{"formula": "CH₃N_ads on cobalt (0001)", "xc": "rev-vdW-DF2", "shortest interfacial N–Co bond, adsorbate N to surface Co [Å]": 1.85, "intra-adsorbate C–H bond length [Å]": 1.10, "intra-adsorbate C–N bond length [Å]": 1.46}